Calculated properties

formula; space group; system; theory; electron work function [eV]
ScSnO; P4/nmm; (101) surface; r²SCAN; 4.09
ZrGe2 (zirconium digermanide); Cmcm, #63; (021)-oriented surface; PBEsol; 4.61
Ca2Pd3Cu(10-11); R-3m, #166; -; r²SCAN; 2.89
ordered YTe0.8Se0.2(001); I4/m, #87; -; r²SCAN+rVV10; 2.73